Calculated properties

Within rev-vdW-DF2, the reaction MoO2(acac)2* → MoO(acac)2* + O* on Mo(110) precovered with 9.1 CO per nm² (1.75 nm² cell, acac: acetylacetonate) (remark: the barrier may be too high, as the path starts above the reactants' lowest state) is found to have a Mo-O distance in the transition state (breaking bond) of 2.84 Å, a magnitude of the transition state's imaginary frequency (rigid slab) of 109 cm-1, a net Bader charge on the adsorbate in the transition state of -2.06 e and a zero-point correction to the forward barrier of -0.04 eV.